First-principles data

Y-Rh-Zn compound Y2RhZn [P4/mmm, No. 123] by WC (remark: doubtful) => DOS within ~0.2 eV of EF 0.691 states/eV per atom, average Fermi velocity 4.200 10⁵ m/s
Mn2PBr [R-3m, No. 166], with the lattice vectors of Mn2PCl by PBE => magnetic moment per atom 0.0 μB per atom
yttrium scandium aluminum oxide YScAl2O6 [P21/c, No. 14] by PBE => bulk modulus B 137 GPa
zirconium aluminum carbide Zr3Al3C5 [P63/mmc, No. 194], -1% uniaxial deformation along [1-100] by PET-OMat-S (machine-learned potential) => mean atomic volume 12 Å³/atom
cadmium zinc oxide CdZnO2 [R3m, No. 160] by PET-OMat-S (machine-learned potential) => elastic stiffness coefficient c44 22.50 GPa, Poisson's ratio (Voigt–Reuss–Hill average) 0.374, longitudinal sound velocity vl (polycrystalline) 4.845 km s⁻¹, speed of sound (shear waves, polycrystal) 2.174 km s⁻¹, Debye temperature derived from elastic moduli 298.7 K
tungsten chromium oxide WCrO6 [P4/mmm, No. 123], (001) plane strained biaxially by -1% by r2SCAN => cell length a 5.178 Å, unit-cell parameter c 3.751 Å, ρ 5.479 g/cm^3, average nearest-neighbor distance 1.816 Å, minimum distance from W to its nearest neighbors 1.875 Å, maximum distance from W to its first-shell neighbors 1.881 Å
Mn-Fe-Ni compound MnFe2Ni2 [I4mm, No. 107], -1% uniaxial deformation along [001] by SevenNet-l3i5 (machine-learned potential) => E(ε) − E(0) 0.462 meV atom⁻¹, uniaxial stress σ (positive in tension) -1.342 GPa
Co2NiCu [Cm] by BLYP => DOS within ~0.2 eV of EF 1.069 states/eV per atom, average Fermi velocity 2.565 10⁵ m/s, spin polarization ratio near the Fermi energy -70.09 %, largest on-site spin moment 1.593 Bohr magnetons
hafnium niobium aluminum carbide HfNbAlC [P-3m1, No. 164] by r2SCAN => DOS within ~0.4 eV of EF 0.326 states/eV per atom
Au-Al-Sn compound AuAlSn2 [P-3m1, No. 164] by PBE (remark: doubtful: it includes the strain energy of another functional's geometry) => formation energy from the elements -0.1 eV atom⁻¹
potassium lanthanum titanium oxide KLaTi2O6 [Amm2, No. 38], (001) plane strained biaxially by -1% by PBEsol => E(ε) − E(0) 3.122 meV atom⁻¹, half-trace of the in-plane stress tensor (compression negative) -4.022 GPa
CaGa2C2 [P2/m] by r2SCAN (remark: doubtful) => formation energy from the elements 0.4 eV atom⁻¹
Ti-Co-Bi compound TiCoBi [F-43m, No. 216] by PBEsol => min. optical phonon freq. at Γ (imag. as negative) 208.1 cm^-1
PtTe2, sheet by PBE => average nearest-neighbor distance 2.702 Å, thickness t measured between outermost atomic centres 2.775 Å, cell length a 4.015 Å, mean distance d_avg of the 3 nearest atoms from the Te site 2.702 Å
aluminum tantalum oxide AlTaO4 [C2/m, No. 12], (001) plane strained biaxially by -2% by PBEsol => electron band mass 1.12 m_e
NbMoO5 [Amm2] by PBEsol => mean atomic volume 13 Å³/atom